compound & space group & case & functional & remark & defect formation enthalpy ΔH$_{f}$ [eV] \\
\hline
tetragonal HfSn$_{2}$SiO$_{8}$ & I$\bar{4}$m2 & neutral V$_{\mathrm{Si}}$ defect, 48-atom cell, from the pure elements & r2SCAN meta-GGA & - & 13.6 \\
monoclinic Sr$_{2}$Bi$_{2}$O$_{2}$Te$_{3}$ & C2/m & neutral Bi$_{\mathrm{Sr}}$ defect, 27-atom cell, from the pure elements & BEEF-vdW & doubtful: it includes the strain energy of another functional's geometry & 4.6 \\
tetragonal Ta$_{2}$NbMo$_{3}$ & P4/mmm & neutral V$_{\mathrm{Ta}}$ defect, 24-atom cell, from the pure elements & r2SCAN meta-GGA & - & 5.0 \\
monoclinic In$_{5}$N$_{2}$PAs$_{2}$ & Cm & neutral V$_{\mathrm{As}}$ defect (site 1 of 2), 30-atom cell, from the pure elements & PET-OMat-S (machine-learned potential) & - & 0.6 \\
rhombohedral Mo$_{8}$Ga$_{40}$Ge & R$\bar{3}$ & neutral B$_{\mathrm{i}}$ defect, 49-atom cell, from the pure elements & HSE06 hybrid DFT & doubtful: it includes the strain energy of another functional's geometry & 0.9 \\
monoclinic Si & C2/m & neutral V$_{\mathrm{Si}}$ defect (site 2 of 3), 54-atom cell, from the pure elements & r2SCAN meta-GGA & doubtful & 3.8 \\
trigonal In$_{2}$AlP$_{2}$As & P3m1 & neutral V$_{\mathrm{In}}$ defect (site 1 of 4), 48-atom cell, from the pure elements & DFT-LDA & doubtful: it includes the strain energy of another functional's geometry & 3.3 \\
rhombohedral Ba$_{6}$PtAu$_{2}$Zn & R3 & neutral Zn$_{\mathrm{Au}}$ defect (next to 1 Zn), 30-atom cell, from the pure elements & r2SCAN meta-GGA & - & 1.4 \\
cubic FrMnF$_{3}$ & Pm$\bar{3}$m & neutral V$_{\mathrm{F}}$ defect, 30-atom cell, from the pure elements & DFT (PBEsol) & - & 5.7 \\
perovskite LaZrNO$_{2}$ & - & neutral N$_{\mathrm{i}}$ defect, 40-atom cell, from the pure elements & BEEF-vdW & doubtful: it includes the strain energy of another functional's geometry & 1.7 \\
IrCo2Ni2Al5 & P4mm & neutral Co-on-Ir antisite, 40-atom cell, from the pure elements & PET-OMat-S (machine-learned potential) & - & 0.7 \\
σ-Ni$_{2}$P$_{2}$O$_{7}$ & - & neutral V$_{\mathrm{P}}$ defect, 44-atom cell, from the pure elements & BEEF-vdW & not the ground state; doubtful: it includes the strain energy of another functional's geometry & 11.1 \\
monoclinic MgCd$_{5}$Te$_{6}$ & P2 & neutral Mg$_{\mathrm{Cd}}$ defect (site 1 of 3), 24-atom cell, from the pure elements & DFT-LDA & doubtful: it includes the strain energy of another functional's geometry & -1.1 \\
orthorhombic Y$_{3}$ScO$_{6}$ & Cmc2$_{1}$ & neutral Sc$_{\mathrm{Y}}$ defect (6-fold site), 40-atom cell, from the pure elements & DFT (PBEsol) & - & 0.3 \\
tetragonal Sr$_{2}$AgGa & P4/mmm & neutral V$_{\mathrm{Ga}}$ defect, 32-atom cell, from the pure elements & SevenNet-l3i5 (machine-learned potential) & - & 0.8 \\
monoclinic PtCu$_{2}$Al & C2/m & neutral Cu$_{\mathrm{Pt}}$ defect, 36-atom cell, from the pure elements & PET-MAD-S 1.6 (machine-learned potential) & - & 1.2 \\
trigonal LiZrMn$_{2}$Se$_{6}$ & P$\bar{3}$m1 & neutral V$_{\mathrm{Se}}$ defect (next to 3 Zr), 30-atom cell, from the pure elements & HSE06 hybrid DFT & doubtful: it includes the strain energy of another functional's geometry & 3.0 \\
monoclinic Sb$_{2}$S$_{2}$Se & C2/m & neutral V$_{\mathrm{Sb}}$ defect (3-fold site), 30-atom cell, from the pure elements & rVV10 & - & 2.5 \\
trigonal RuNiCu & P3m1 & neutral Ni$_{\mathrm{Cu}}$ defect, 27-atom cell, from the pure elements & DFT-LDA & doubtful: it includes the strain energy of another functional's geometry & 0.0 \\
InGaAl2P4 & P2221 & neutral P-on-In antisite, 32-atom cell, from the pure elements & HSE06 hybrid DFT & doubtful: it includes the strain energy of another functional's geometry & 2.9 \\
tetragonal HfNbRh$_{6}$ & P4/mmm & neutral Hf$_{\mathrm{Rh}}$ defect (site 1 of 2), 32-atom cell, from the pure elements & r2SCAN meta-GGA & - & 0.4 \\
AuAgF6 & P312 & neutral F vacancy, 24-atom cell, from the pure elements & r2SCAN+rVV10 & - & 1.7 \\
monoclinic VMo$_{2}$NbS$_{8}$ & Cm & neutral H$_{\mathrm{i}}$ defect, 24-atom cell, from the pure elements & PET-OMAD-S (machine-learned potential) & doubtful: it includes the strain energy of another functional's geometry & -0.1 \\
tetragonal Tl$_{2}$PdBr$_{4}$ & P4/mmm & neutral Tl$_{\mathrm{Pd}}$ defect, 28-atom cell, from the pure elements & DFT (PBEsol) & doubtful: it includes the strain energy of another functional's geometry & -0.5 \\